compound	case	method	remark	reaction enthalpy at 298 K [eV]
reaction Ir(CH2CHCH2)3(g) + 21 O3(g) → Ir(s) + 9 CO2(g) + 9/2 H2(g) + 21 O2(g) + 3 H2O(g)	-	ωB97M-V with measured sublimation enthalpies	this method missed its lab check	-85.45
reaction [NiCl2]2(g) + 4 Si2Cl6(g) → Ni2Si(s) + 7 SiCl4(g)	-	ωB97M-V with measured sublimation enthalpies and rev-vdW-DF2's formation energy of the solid	this method missed its lab check	-6.65
reaction TiBr4(g) + 2 Si2H6(g) → TiSi2(s) + 2 SiBr2(g) + 6 H2(g), per TiBr4 consumed	-	ωB97M-V with measured sublimation enthalpies and rev-vdW-DF2's formation energy of the solid	this method missed its lab check	1.06
the reaction Ni(PF3)4(g) + 6 SiH2I2(g) → NiSi2(s) + 4 SiHI3(g) + 4 PF3(g) + 4 H2(g)	-	ωB97M-V with measured sublimation enthalpies and rev-vdW-DF2's formation energy of the solid	this method missed its lab check	-0.28
reaction [Al(N(CH3)2)3]2(g) + 1/2 [RhCl3]2(g) → RhAl(s) + AlCl3(g) + 6 CH3NCH2(g) + 3 H2(g)	-	ωB97M(2) with measured sublimation enthalpies and rev-vdW-DF2's formation energy of the solid	the same calculation in ωB97M-V missed its lab check	2.96
the reaction Ru(C6H6)(tmm)(g) + H2(g) → Ru(s) + C6H6(g) + 2 C2H4(g)	tmm: trimethylenemethane	CCSD(T) with measured sublimation enthalpies	-	-0.99
reaction MoCp(CO)2(NO)(g) + 4/9 (CH3)2NNH2(g) → Mo(s) + 5/6 CpH(g) + 4/9 CH3NCH2(g) + 3/2 CO2(g) + 4/3 HCN(g) + 1/18 N2(g)	-	ωB97M(2) with measured sublimation enthalpies	the same calculation in ωB97M-V missed its lab check	-0.49
reaction 5 Mo((CH3)3CN)2(N(CH3)2)2(g) + 3 SiCl4(g) → Mo5Si3(s) + 10 CH3C(CH2)CH3(g) + 10 CH3NCH2(g) + 4 H2(g) + 5 N2(g) + 12 HCl(g)	-	ωB97M(2) with measured sublimation enthalpies and rev-vdW-DF2's formation energy of the solid	the same calculation in ωB97M-V missed its lab check	18.78
the reaction 3 Ir(acac)(CO)2(g) + 10 SiH3Cl(g) → Ir3Si5(s) + 3 CH3C(O)CHCCH2(g) + 5 SiCl2(g) + 3/2 CO2(g) + 9/2 CO(g) + 15 H2(g) + 3/2 H2O(g)	acac: acetylacetonate	ωB97M-V with measured sublimation enthalpies and rev-vdW-DF2's formation energy of the solid	this method missed its lab check	7.30
reaction RhCp(CO)2(g) + 5/4 O2(g) → Rh(s) + 3/4 CpH(g) + CO2(g) + 9/4 CO(g) + 1/4 H2O(g)	-	ωB97M-V with measured sublimation enthalpies	this method missed its lab check	-4.94
the reaction MoOCl4(g) + 2 Si2Cl6(g) + 5 H2(g) → MoSi2(s) + SiCl4(g) + SiCl3OH(g) + 9 HCl(g)	-	ωB97M-V with measured sublimation enthalpies and rev-vdW-DF2's formation energy of the solid	this method missed its lab check	-0.25
reaction Ru(CO)4(g) + 3 [AlH(CH3)2]2(g) → RuAl6(s) + 4 CO(g) + 3 H2(g) + 12 CH3(g)	-	ωB97M(2) with measured sublimation enthalpies and rev-vdW-DF2's formation energy of the solid	the same calculation in ωB97M-V missed its lab check	21.75
reaction 3 MoCl4(g) + SiCl4(g) + 8 H2(g) → Mo3Si(s) + 16 HCl(g)	-	ωB97M(2) with measured sublimation enthalpies and rev-vdW-DF2's formation energy of the solid	the same calculation in ωB97M-V missed its lab check	0.63
reaction Co(iPr-dad)2(g) + 2 SiH2Cl2(g) → CoSi2(s) + 2 CH3CH(CH3)NCCHNC(CH3)CH3(g) + 2 H2(g) + 4 HCl(g)	iPr-dad: 1,4-diisopropyl-1,4-diazabutadiene	ωB97M(2) with measured sublimation enthalpies and rev-vdW-DF2's formation energy of the solid	the same calculation in ωB97M-V missed its lab check	5.22
the reaction Al(CH3CH(CH2)CH3)3(g) + Ir(acac)(CO)2(g) → IrAl(s) + CH3C(O)CHCCH2(g) + 2 CH3C(CH2)CH3(g) + CH3CCH(g) + 3 CO(g) + 4 H2(g)	acac: acetylacetonate	ωB97M-V with measured sublimation enthalpies and rev-vdW-DF2's formation energy of the solid	this method missed its lab check	6.05
reaction NbCp(CO)4(g) + 4 SiH3Cl(g) → NbSi2(s) + 5/3 CH3CCH(g) + 2 SiCl2(g) + 4 CO(g) + 31/6 H2(g)	-	CCSD(T) with measured sublimation enthalpies and rev-vdW-DF2's formation energy of the solid	-	4.95
the reaction TiBr4(g) + 13/2 [Al(CH3)2Cl]2(g) + 13/2 H2(g) → Al3Ti(s) + 26/3 Al(CH3)3(g) + 4/3 AlBr3(g) + 13 HCl(g)	-	ωB97M-V with measured sublimation enthalpies and rev-vdW-DF2's formation energy of the solid	this method missed its lab check	22.67
Pt(PF3)4(g) + 1/3 Si3H8(g) → PtSi(s) + 4 PF3(g) + 4/3 H2(g)	-	ωB97M(2) with measured sublimation enthalpies and rev-vdW-DF2's formation energy of the solid	the same calculation in ωB97M-V missed its lab check	0.31
the reaction WOF4(g) + 5 SiH3N(CH3)2(g) → WSi2(s) + 5 CH3NCH2(g) + 2 SiF2(g) + SiO(g) + 10 H2(g)	-	ωB97M(2) with measured sublimation enthalpies and rev-vdW-DF2's formation energy of the solid	the same calculation in ωB97M-V missed its lab check	6.63
reaction Ni(Me-amd)2(g) → Ni(s) + HMe-amd(g) + CH3NC(CH3)NCH2(g)	HMe-amd: N,N'-dimethylacetamidine, Me-amd: N,N'-dimethylacetamidinate	CCSD(T) with measured sublimation enthalpies	-	0.50